Simulation summary

monoclinic KNaAgSb in P2$_{1}$/m, monoclinic by r²SCAN+rVV10 → mean Bader basin volume V$_{Bader}$ of K 22.8 Å3, mean Bader basin volume V$_{Bader}$ of Na 11.5 Å3, mean Bader basin volume V$_{Bader}$ of Ag 30.5 Å3, mean Bader basin volume V$_{Bader}$ of Sb 52.8 Å3
triclinic C$_{12}$H$_{18}$Co$_{3}$N$_{4}$O$_{18}$ in P-1, triclinic by r²SCAN+U+rVV10 → mean Bader basin volume V$_{Bader}$ of N 13.0 Å3, mean Bader basin volume V$_{Bader}$ of H 2.1 Å3, mean Bader basin volume V$_{Bader}$ of Co 9.4 Å3, mean Bader basin volume V$_{Bader}$ of C 6.7 Å3, mean Bader basin volume V$_{Bader}$ of O 15.7 Å3
SrZrN2 in I-42d by r2SCAN meta-GGA → mean Bader basin volume V$_{Bader}$ of Sr 18.7 Å3, mean Bader basin volume V$_{Bader}$ of Zr 13.2 Å3, mean Bader basin volume V$_{Bader}$ of N 19.7 Å3
tetragonal SrAgGaGe$_{2}$ in I-4m2, tetragonal by r2SCAN meta-GGA → mean Bader basin volume V$_{Bader}$ of Sr 19.4 Å3, mean Bader basin volume V$_{Bader}$ of Ag 21.9 Å3, mean Bader basin volume V$_{Bader}$ of Ga 19.6 Å3, mean Bader basin volume V$_{Bader}$ of Ge 23.6 Å3
monoclinic K$_{2}$PaPuSe$_{4}$ in P2/m, monoclinic by r²SCAN+rVV10 → mean Bader basin volume V$_{Bader}$ of K 21.3 Å3, mean Bader basin volume V$_{Bader}$ of Pa 22.5 Å3, mean Bader basin volume V$_{Bader}$ of Pu 22.6 Å3, mean Bader basin volume V$_{Bader}$ of Se 37.7 Å3
LiPSe2 in Cc by r2SCAN meta-GGA → mean Bader basin volume V$_{Bader}$ of Li 4.0 Å3, mean Bader basin volume V$_{Bader}$ of P 19.5 Å3, mean Bader basin volume V$_{Bader}$ of Se 32.1 Å3
orthorhombic PrSn$_{2}$ in Cmmm, orthorhombic by r2SCAN meta-GGA → mean Bader basin volume V$_{Bader}$ of Pr 22.6 Å3, mean Bader basin volume V$_{Bader}$ of Sn 31.6 Å3
tetragonal La$_{5}$AgAu$_{4}$ in P4/mmm, tetragonal by r2SCAN meta-GGA → mean Bader basin volume V$_{Bader}$ of La 23.2 Å3, mean Bader basin volume V$_{Bader}$ of Ag 30.0 Å3, mean Bader basin volume V$_{Bader}$ of Au 31.2 Å3
Mg2Rh2B in Cmmm by r2SCAN meta-GGA → mean Bader basin volume V$_{Bader}$ of Mg 5.9 Å3, mean Bader basin volume V$_{Bader}$ of Rh 25.0 Å3, mean Bader basin volume V$_{Bader}$ of B 9.5 Å3
triclinic Ag$_{3}$Zr$_{2}$F$_{14}$ in P-1, triclinic by r2SCAN meta-GGA → mean Bader basin volume V$_{Bader}$ of Ag 15.3 Å3, mean Bader basin volume V$_{Bader}$ of Zr 9.6 Å3, mean Bader basin volume V$_{Bader}$ of F 15.2 Å3
rhombohedral Eu$_{2}$(SO$_{4}$)$_{3}$ in R-3c, rhombohedral by r2SCAN meta-GGA → mean Bader basin volume V$_{Bader}$ of Eu 15.8 Å3, mean Bader basin volume V$_{Bader}$ of S 3.5 Å3, mean Bader basin volume V$_{Bader}$ of O 17.9 Å3
Sc2RhSi2 in P4/mbm by r2SCAN meta-GGA → mean Bader basin volume V$_{Bader}$ of Sc 11.1 Å3, mean Bader basin volume V$_{Bader}$ of Rh 23.0 Å3, mean Bader basin volume V$_{Bader}$ of Si 18.8 Å3